Simulation summary

LAK on r2SCAN geometries run on Zn2SnO4 (P4122) with a 3.12% In fraction on the Zn sublattice (7.7×10²⁰ cm⁻³), periodic neutral impurity centers of point group 2, first coordination shell of 6 O, pristine r2SCAN lattice vectors, non-SOC calculation (remark: the same calculation in HSE06 missed its lab check; another form is close in energy, and other methods may prefer it) finished: m*_opt ∥ c (undoped host, rigid bands, same n) = 0.403 m₀, basal-plane (⊥ c) electron conductivity mass of the pristine host under equivalent rigid-band n-type doping = 0.398 m₀
HSE06 on r2SCAN geometries run on tin-doped Ga2O3 in the α (R-3c) phase (Sn on 3.12% of Ga sites, 1.3×10²¹ Sn atoms per cm³), non-SOC calculation, ordered array of neutral impurities, host at its undoped r2SCAN lattice constants (remark: this method missed its lab check) finished: m*_opt ∥ c (undoped host, rigid bands, same n) = 0.439 m₀, basal-plane (⊥ c) electron conductivity mass of the pristine host under equivalent rigid-band n-type doping = 0.414 m₀
DFT-r2SCAN run on P-4m2 phase of GaAlAs2 in which silicon substitutes for 6.25% of the arsenic atoms (1.4×10²¹ dopants per cm³), ordered alloy phase, periodic dopants in the neutral charge state, undoped r2SCAN lattice vectors, spin-orbit effects omitted (remark: the same calculation in HSE06 missed its lab check) finished: conductivity effective mass along c for the undoped host with rigid bands at the same hole concentration = 0.510 m₀, optical effective mass perpendicular to the c axis of the undoped host in the rigid-band approximation at the same hole concentration = 0.510 m₀
HSE06 on r2SCAN+rVV10 geometries run on HfS2, P-3m1 phase, with 2.08% of S replaced by N (6.2 × 10^20 cm^-3), ordered uncharged dopants in a bulk layered crystal, r2SCAN+rVV10-optimized lattice of the undoped material, spin-orbit effects ignored (remark: this method missed its lab check) finished: conductivity effective mass along c for the undoped host with rigid bands at the same hole concentration = 0.386 m₀, optical effective mass perpendicular to the c axis of the undoped host in the rigid-band approximation at the same hole concentration = 1.76 m₀
DFT-r2SCAN run on hexagonal GaN (P63mc) in which Cl substitutes for 1.39% of the N (dopant concentration 6.1×10²⁰ cm⁻³), non-SOC calculation, ordered array of neutral impurities, host at its undoped r2SCAN lattice constants (remark: the same calculation in HSE06 missed its lab check) finished: m*_opt ∥ c (undoped host, rigid bands, same n) = 0.429 m₀, basal-plane (⊥ c) electron conductivity mass of the pristine host under equivalent rigid-band n-type doping = 0.482 m₀
HSE06 on r2SCAN geometries run on P-4m2 phase of GaAlAs2 in which selenium substitutes for 6.25% of the arsenic atoms (1.4×10²¹ dopants per cm³), ordered alloy phase, periodic dopants in the neutral charge state, undoped r2SCAN lattice vectors, spin-orbit effects omitted (remark: this method missed its lab check) finished: m*_opt ∥ c (undoped host, rigid bands, same n) = 0.390 m₀, basal-plane (⊥ c) electron conductivity mass of the pristine host under equivalent rigid-band n-type doping = 0.341 m₀
r2SCAN on r2SCAN+rVV10 geometries run on 2H-MoS2:Ta (P63/mmc, [Ta] = 5.8×10²⁰ cm⁻³, 3.12% of Mo sites), ordered uncharged dopants in a bulk layered crystal, r2SCAN+rVV10-optimized lattice of the undoped material, spin-orbit effects ignored (remark: the same calculation in HSE06 missed its lab check) finished: conductivity effective mass along c for the undoped host with rigid bands at the same hole concentration = 1.10 m₀, optical effective mass perpendicular to the c axis of the undoped host in the rigid-band approximation at the same hole concentration = 0.759 m₀